Calculated properties

When the reaction H* + H* → H2(g) (recombinative desorption) at the two atoms of one dimer (Si-H and Si-H) on otherwise clean Si0.75Ge0.25(001)-2×1 (2.41 nm² cell) is calculated with rev-vdW-DF2//r²SCAN+rVV10 (remark: not checked against measurements; one random arrangement of the alloy), the E_rxn to fully separated products is 1.75 eV, the energy change of reaction up to the adsorbed products is 1.69 eV and the desorption energy of the gaseous product is 0.06 eV.
We ran r²SCAN+rVV10 on the reaction C4H12NSi* + H2O → C4H13NOSi + H* at a full inhibitor layer of bis(dimethylamino)dimethylsilane (bound by SiMe2(NMe2)2 + H* → SiC4H12N* + C2H7N; 1.8 per nm²) on amorphous Al2O3 with 7.2 OH per 100 Å² of surface (slab cell with a surface area of 1.11 nm²) (remark: this method missed its lab check on layers' densities and losses; one patch of a glass that a learned potential made; the slab has a lower form) and found that its reaction energy from the separated reactants to the adsorbed products is 0.36 eV, its reaction energy from the separated reactants to the separated products is 1.16 eV, its reaction energy including product desorption, relative to the separated reactants, with the surface annealed is 1.00 eV and its desorption energy of the gaseous by-product is 0.80 eV.
We ran optB88-vdW//rev-vdW-DF2 on the reaction cyclo[CH2CHCHCHCHCH]* → C6H6* + H* on Mo/N-terminated β-Mo2N(001) (remark: not checked against measurements) and found that its reaction energy with each species adsorbed separately is -0.65 eV.
When *Rh(CH2CHCH2)2 + *H → *Rh(CH2CHCH2) + *CH3CHCH2 on Rh(111) is calculated with optB88-vdW//rev-vdW-DF2 (remark: this method puts whole depositions too far uphill), the reaction energy with each species adsorbed separately is 0.13 eV.
We ran RPBE//rev-vdW-DF2 on AlH(CH3)2F* + TiF3* -> Al(CH3)2F* + TiHF3* on γ-TiAl(110) with Al termination (remark: this method puts whole depositions too far uphill; may include the slab's own magnetism) and found that its reaction energy with each species adsorbed separately is -0.33 eV.
When the reaction [C5H14NSi]* + MoO2Cl2 → Cl* + [C5H14NSi]MoO2Cl* at a full inhibitor layer of (dimethylamino)trimethylsilane (bound by SiMe3(NMe2) → SiC5H14N* + ½ H2; 1.8 per nm²) on Pt(111) (clean surface) (slab cell with a surface area of 1.67 nm²) is calculated with rev-vdW-DF2//r²SCAN+rVV10 (remark: not checked against measurements), the reaction energy from the separated reactants to the adsorbed products is -0.52 eV.
We ran optB88-vdW//rev-vdW-DF2 on the surface reaction CH3C(CH)O_ads → CH3C(C)O_ads + H_ads on single-crystal Ni(111) (remark: not checked against measurements) and found that its reaction energy with each species adsorbed separately is 0.02 eV.
When loss of one O atom from adsorbed CH3CCHC(CH2)O to the surface, forming CH3CCHCCH2* and O*, on Si-terminated NiSi2(111) is calculated with optB88-vdW//rev-vdW-DF2 (remark: not checked against measurements), the reaction energy with each species adsorbed separately is 0.04 eV.